DFT results

Cu2AsSe3 (Fdd2)
functional: r2SCAN
nearest neighbours (Cu–Se): 2.36 Å
nearest neighbours (As–Se): 2.41 Å

FeMoO4 (P2/c)
functional: HSE06
computed band gap: 1.49 eV

Ba2InO3F (P4/nmm)
functional: r2SCAN
electron density of states mass: 0.41 m_e
effective density of conduction states at 300 K: 6.6e+18 per cm³
distance to the next conduction band: 0.18 eV
hole mass: 0.90 m_e
hole density of states mass: 2.3 m_e
effective density of valence states at 300 K: 9e+19 per cm³

C12H12Br2Cl2CuN2 (P-1)
functional: r²SCAN+rVV10
quadrupole coupling size (Cu): 18.7 MHz
highest NQR line (Cu): 9.36 MHz
field gradient Vzz (Br): 28.9 ×10²¹ V/m²
field gradient's asymmetry (Br): 0.29
quadrupole coupling size (Br): 216 MHz
highest NQR line (Br): 109 MHz